Computed values

Calculations on orthorhombic SnGa3Co2 in Fmm2, orthorhombic with PET-OMat-S (machine-learned potential) (remark: doubtful: the cell and its end members may not have kept one structure) yield a mixing enthalpy with respect to I4/mcm CoSn2 and I4/mcm CoGa2 of 42.28 meV per atom.